HSE06 run on CaPt7Bi2P2 [I4/mmm, #139] finished: density of states within about 0.4 eV of the Fermi level = 0.288 states/eV per atom
r²SCAN run on Ca2BiSb [R3m, #160], neutral interstitial Bi (Bi_i), 32 atoms per supercell finished: density of states within about 0.4 eV of the Fermi level = 0.259 states/eV per atom
HSE06 run on W3MoN4 [Pmn21] finished: density of states within about 0.4 eV of the Fermi level = 0.443 states/eV per atom
PBEsol run on Ca3PtGa3Sn2 [P31m, #157], neutral missing Sn atom (V_Sn), 27 atoms per supercell finished: density of states within about 0.4 eV of the Fermi level = 0.363 states/eV per atom
PBEsol run on RhPt2Ga2 [P-3m1, #164], neutral Rh-on-Ga antisite (Rh_Ga), 45 atoms per supercell finished: density of states within about 0.4 eV of the Fermi level = 0.404 states/eV per atom
PBEsol run on Au12Cu3Zn [P4/mmm, #123], neutral missing Au atom (V_Au) (site 4 of 5), 32 atoms per supercell finished: density of states within about 0.4 eV of the Fermi level = 0.294 states/eV per atom
MS0 run on Zr4PtCu [P4/mmm], neutral Pt-on-Zr antisite (14-fold site), 24-atom cell finished: density of states within about 0.4 eV of the Fermi level = 0.779 states/eV per atom
HSE06 run on ZrNi4Ag [F-43m, #216], Au replacing Ag (Au_Ag), substituted fraction x = 1/4 finished: density of states within about 0.4 eV of the Fermi level = 0.417 states/eV per atom